DFT results

InGaZnO4 (space group P2/m, No. 10), vacancy–H defect pair (Va_In–H_i), Ga and Zn ordered in rows, charge -1, spin 1/2, on the In site with 6 O at a mean 2.19 Å, about Cs symmetry, nucleus: In with 6 O at 2.12 to 2.27 Å, 3.99 Å from the atom with the most spin, mean of 2 alike / r2SCAN on HSE06 geometries / CQ(¹¹⁵In): -123 MHz / net spin within the atom's Voronoi cell: 0.000 electrons
bixbyite In2O3 (space group Ia-3), Sn on In's site next to a vacancy of In, charge -1, spin 1/2, on the In site with 6 O at a mean 2.18 Å and the In site with 6 O at a mean 2.19 Å, about C1 symmetry, nucleus: In with 6 O at 2.08 to 2.28 Å, 2.28 Å from the atom with the most spin / DD-PBE0 on HSE06 geometries (remark: this charge is never the stable one) / CQ(¹¹⁵In): -113 MHz / net spin within the atom's Voronoi cell: -0.006 electrons